ilmenite-type ZnGeO₃ by DFT (PBEsol) → ΔEf -1.65 eV/atom
MgO (Fm-3m), gap: G0W0, wavelength: 589, thickness: 500 by r2SCAN with independent particles and G0W0's gap → polarization-dependent absorption edge shift 0.00 eV, absorption coefficient at 589 nm 0.00 per μm, IPA optical dielectric constant 2.65, Abbe coefficient 90.9 [lab value: electronic permittivity = 2.95 (NaCl type, infrared reflectivity oscillator fit)]
Na₃AsS₄ (R3c) by r2SCAN meta-GGA → ΔEf -0.92 eV/atom
PaON (P4/nmm) by DD-r2SCANH with spin-orbit coupling → calculated band gap Eg 2.84 eV
monazite-type LaAsO₄(011) surface (P2₁/c) by r2SCAN+rVV10 → EA (semi-local DFT) 2.51 eV, ionisation energy I at the semilocal level 7.64 eV
delafossite CuInO₂ (R-3m), interstitial hydrogen atom (Hᵢ) by the study of a defect (r2SCAN+rVV10, against HSE06's band edges) → defect formation energy E_f (EF at midgap, most favorable chemical potentials) 1.63 eV
Li₂BaLaGe₃ (Cmcm) by DFT (PBE) → ΔEf -0.59 eV/atom
ZnInAlSe₄ (I-4) by r2SCAN+rVV10 → calculated density 4.92 g/cm^3, signed distance to the hull of all other phases (positive above) 1 meV atom⁻¹, cohesive energy per atom 3.55 eV/atom
sodium-doped SnS with a dopant concentration of 10^18.1 cm⁻³, annealed at 350 °C after growth at 350 °C, an anion share of 1 and a hydrogen partial pressure of 10^−4 bar by HSE (33% exact exchange) defect energies in mass action (remark: hydrogen from H2 or its compound with the anion, whichever gives it the lower chemical potential; an upper limit) → log10(compensating charge concentration [cm^-3]) 12
SrZn2As2 (P-3m1) by r2SCAN meta-GGA → volume per atom 22.4 Å³ per atom
rutile CrO₂ (P4₂/mnm) by r2SCAN+U → ΔEf -2.08 eV/atom [lab value: formation enthalpy = -582 kJ/mol (298 K)]
CuZn(112) surface (P4/nmm) by RPBE (remark: relaxed again to a volume 9% larger than its try's) → H adsorption energy (RPBE) -0.14 eV, RPBE adsorption energy of CH₃ 1.29 eV, E_ads(H) − E_ads(CH₃) (RPBE) -1.43 eV
SrCaZn₂F₈ (I-4) by TASK → calculated min. direct gap minus Eg (TASK mGGA) 0.00 eV
Pt₅Cu₃Zn₂ (R-3m), neutral zinc-site vacancy (V_{Zn}) by r2SCAN meta-GGA → change in net magnetic moment per vacancy 0.00 μ_B
CsCl-type BaSe by the study of doping limits (r2SCAN+rVV10, against HSE06's band edges) → n-type doping limit below the conduction band minimum -0.36 eV, p-type pinning level E_pin − E_VBM -0.22 eV, max(n-type doping limit below CBM, p-type doping limit above VBM) -0.22 eV
Pt₃Ag/Re(0001) under +1% strain at 180 °C by VASP (RPBE) → lowest energy of exchange with the subsurface layer 1.04 eV, M-CO stretch of top-site CO 439 cm⁻¹, wavenumber of the C–O stretching vibration of CO adsorbed atop 2048 cm⁻¹
B2 LiMg (Pm-3m) by r2SCAN+rVV10 → volume per atom 20.1 Å³ per atom
LaRuGe(001) surface (P4/nmm) by RPBE → H adsorption energy (RPBE) -0.01 eV, RPBE adsorption energy of CH₃ 0.83 eV, E_ads(H) − E_ads(CH₃) (RPBE) -0.85 eV
Ca₃Sb₄O₁₃ (R3m) by r2SCAN meta-GGA → ΔEf -2.11 eV/atom
Cs₂LiScBr₆ (P-3m1) by HSE06 hybrid DFT → calculated band gap Eg 4.45 eV
GdNi (Cmcm) by r2SCAN meta-GGA → calculated density 8.81 g/cm^3, signed distance to the hull of all other phases (positive above) -26 meV atom⁻¹, cohesive energy per atom 4.65 eV/atom, electronic density of states at the Fermi level N(EF) 0.69 per eV per atom [lab value: density = 8705 kg/m³ (CrB type, polycrystal)]
Sr₃Pd₂As₂ (Immm) by PBEsol, harmonic → minimum PBEsol ω_opt at Γ (< 0 if imaginary) 40 cm⁻¹, ω_max(Γ) (PBEsol, no NAC) 240 cm⁻¹, minimum phonon wavenumber over wave vectors that double the unit cell (DFT-PBEsol, negative when imaginary) 21 cm⁻¹, most negative phonon frequency (PBEsol, 0 if no imaginary modes) 0 cm⁻¹, highest phonon frequency calculated with PBEsol 240 cm⁻¹, PBEsol mean phonon frequency ⟨ω⟩ 107 cm⁻¹
LiYS₂ (R-3m) by r2SCAN+rVV10 → calculated density 3.30 g/cm^3, signed distance to the hull of all other phases (positive above) -54 meV atom⁻¹, cohesive energy per atom 5.16 eV/atom
CuBS2 (I-42d), (110) surface by r2SCAN+rVV10 → VBM depth below vacuum 5.57 eV
cation-first InP/GaInAs₂ heterojunction with Se–Zn pairs at +0.5% substrate strain by DFT (PBEsol) → unsigned barrier strain 0.423 %
Rh6SiAsP (I4mm), (001) surface by RPBE → N adsorption energy (RPBE) -0.45 eV, O adsorption energy (RPBE) 0.80 eV, RPBE adsorption energy difference E_ads(N) − E_ads(O) -1.25 eV
Mg₁₀Pd₉Au₂ (P-3) by r2SCAN meta-GGA → volume per atom 16.0 Å³ per atom
Yb₃Si₅ (P-62m) by r2SCAN+rVV10 → calculated band gap Eg 0.00 eV
ThP2 (P4/nmm), (112) surface by r2SCAN+rVV10 (remark: perhaps lowered by a distortion) → E_surf 0.92 J/m2
ScIrBi (I4mm) by r2SCAN+rVV10 → ΔEf -0.60 eV/atom
BeAlB3O7 (P-43m) by r2SCAN meta-GGA → net magnetic moment μ 0.00 Bohr magnetons per atom
Cd-doped (10^16.7 cm⁻³) InSe alloyed with 40% GaSe and grown at 650 °C with an anion share of 0.89 by VASP (PBEsol with hybrid band edges) → log10(compensating charge concentration [cm^-3]) 16.83